Calculated properties

Pb4SnS5 (space group C2/m), neutral S interstitial, 30-atom cell, from the pure elements / LAK (remark: doubtful: it includes the strain energy of another functional's geometry) / formation energy E_f 1.74 eV
Cs3As2Cl9 (space group P-3m1), neutral Cs monovacancy (site 2 of 2), relative to the pure elements, supercell of 28 atoms / AM05 (remark: doubtful: it includes the strain energy of another functional's geometry) / formation energy E_f 5.37 eV
AlBNP (space group Pmc21), neutral B-on-Al antisite, 64-atom cell, from the pure elements / LDA (remark: doubtful: it includes the strain energy of another functional's geometry) / formation energy E_f 1.97 eV
NbRh2Pt (space group P4/mmm), neutral Rh-on-Nb antisite, relative to the pure elements, supercell of 32 atoms / r2SCAN+D3(BJ) / formation energy E_f 3.00 eV
CaPt2AlSi (space group P4/nmm), neutral interstitial C atom, relative to the pure elements, supercell of 30 atoms / HSE06 (remark: doubtful: it includes the strain energy of another functional's geometry) / formation energy E_f 1.81 eV
Mo7Cr (space group R-3m), neutral Mo-on-Cr antisite, supercell size: 32 atoms, chemical potential limit: Cr-rich / HSE06 (remark: doubtful: it includes the strain energy of another functional's geometry) / formation energy E_f -1.64 eV
Ga3AlAs4 (space group Pmm2), neutral As-on-Al antisite, 32-atom cell, from the pure elements / PBEsol / formation energy E_f 2.29 eV
Mg4RhCu3 (space group P4/mmm), neutral H interstitial, 32-atom cell, from the pure elements / TM (remark: doubtful: it includes the strain energy of another functional's geometry) / formation energy E_f -0.07 eV
ordered In0.875Ga0.125Te0.375Se0.625 (space group P3m1), neutral Se monovacancy (site 3 of 5), relative to the pure elements, supercell of 48 atoms / r2SCAN+D3(BJ) / formation energy E_f 2.84 eV
Sc3Co2In4 (space group P-6), neutral Sc-on-In antisite (10-fold site), relative to the pure elements, supercell of 27 atoms / BEEF-vdW (remark: doubtful: it includes the strain energy of another functional's geometry) / formation energy E_f -0.09 eV
ThZrTiO6 (space group Cm), neutral Th monovacancy, relative to the pure elements, supercell of 36 atoms / HSE06 / formation energy E_f 19.32 eV
ordered Hf0.75Zr0.25O2 (space group C2/m), neutral O monovacancy (site 3 of 3), relative to the pure elements, supercell of 36 atoms / MACE-MPA-0 (machine-learned potential) / formation energy E_f 5.68 eV
CsLiCdO2 (space group C2/m), neutral interstitial H atom, relative to the pure elements, supercell of 30 atoms / PBEsol / formation energy E_f 0.63 eV
Mo2Se3Te (space group R3m), neutral Se vacancy (site 3 of 3), 24-atom cell, from the pure elements / rev-vdW-DF2 / formation energy E_f 3.26 eV
V4AuC2S (space group P-6m2), neutral S-on-Au antisite, relative to the pure elements, supercell of 32 atoms / WC (remark: doubtful: it includes the strain energy of another functional's geometry) / formation energy E_f -0.45 eV
MgScCrS4 (space group Imma), neutral Cr-on-Mg antisite, relative to the pure elements, supercell of 28 atoms / optB88-vdW (remark: doubtful: it includes the strain energy of another functional's geometry) / formation energy E_f 2.43 eV
MgPd6Ag5 (space group C2/m), neutral Pd monovacancy (next to 7 Ag, 1 Mg and 4 Pd), relative to the pure elements, supercell of 36 atoms / PET-MAD-S 1.6 (machine-learned potential) / formation energy E_f 0.95 eV
InGa6P3As4 (space group P1), neutral As vacancy (site 1 of 4), 28-atom cell, from the pure elements / PET-OMat-S (machine-learned potential) / formation energy E_f 2.95 eV
Mo5CuAl2 (space group P-4m2), neutral Mo monovacancy (next to 4 Al, 2 Cu and 8 Mo), relative to the pure elements, supercell of 32 atoms / BEEF-vdW (remark: doubtful: it includes the strain energy of another functional's geometry) / formation energy E_f 1.90 eV
AuAsTe (space group Pnma), neutral As self-interstitial, relative to the pure elements, supercell of 24 atoms / revTPSS (remark: doubtful: it includes the strain energy of another functional's geometry) / formation energy E_f 0.56 eV
Ca2Ir4ZnGe3 (space group P-4m2), neutral Ge-on-Ir antisite (site 2 of 3), 30-atom cell, from the pure elements / PET-OMAD-S (machine-learned potential) / formation energy E_f 1.56 eV
Sn2Ge4SeTe5 (space group Pm), neutral Te-on-Ge antisite (next to 1 Se and 5 Te), 48-atom cell, from the pure elements / r²SCAN / formation energy E_f 1.17 eV
LaPdGaN (space group P4/nmm), neutral Ga-on-Pd antisite, relative to the pure elements, supercell of 32 atoms / r2SCAN+SOC / formation energy E_f 0.69 eV
Ta5WAl2C4 (space group P-3m1), neutral W vacancy, 48-atom cell, from the pure elements / r2SCAN+SOC (remark: doubtful: it includes the strain energy of another functional's geometry) / formation energy E_f 0.60 eV